Calculated properties

| crystal | system | theory | remark | result |
|---|---|---|---|---|
| β-Si3N4(0001) with 6.0 OH and 6.0 NH per nm² | Cl atom (bonded to B; accepting 2 H bonds from O) of intact adsorbed BCl3, coverage 0.67 per nm² | PBEsol ΔSCF on r2SCAN+rVV10 geometries | its lab check passed, but had no case like this; the surface is metastable, as it has a lower form; a bond of the surface opens | Cl 2p3/2 binding energy (referenced to the vacuum level of the adsorbate-free surface, calibrated to one measured line) 204.34 eV |
| clean (110) surface of tungsten | Cl atom (bonded to 3 W of the surface; one of 2 alike) of reacted WCl6 (split into Cl4W (on W) and 2 × Cl (on W)), coverage 0.88 per nm² | RPBE ΔSCF on r2SCAN+rVV10 geometries | its lab check passed, but had no case like this; other products may be lower | Cl 2p3/2 core-level binding energy relative to E_F (calibrated against one experimental peak) 199.58 eV |
| aminated monoclinic HfO2(001), with 3.8 bridging NH2 and 3.8 bridging OH per nm² | Cl atom (bonded to Mo) of intact adsorbed MoO2Cl2, coverage 0.95 per nm² | r2SCAN ΔSCF on r2SCAN+rVV10 geometries | its lab check passed, but had no case like this; the surface is metastable, as it has a lower form | Cl 2p3/2 binding energy (referenced to the vacuum level of the adsorbate-free surface, calibrated to one measured line) 203.41 eV |
| (101) surface of α-cristobalite SiO2 with a single-silanol density of 4.9 nm⁻² | Cl atom (in ClCrO2; bonded to Cr) of the adsorbed product of the step O-H* + CrO2Cl2 → O-CrO2Cl* + HCl, coverage 0.61 per nm² | PBEsol ΔSCF on r2SCAN+rVV10 geometries | its lab check passed, but had no case like this; the product may have lower forms; less sure, as electrons probably drifted into a level that the hole pulls down | Cl 2p3/2 binding energy (referenced to the vacuum level of the adsorbate-free surface, calibrated to one measured line) 205.82 eV |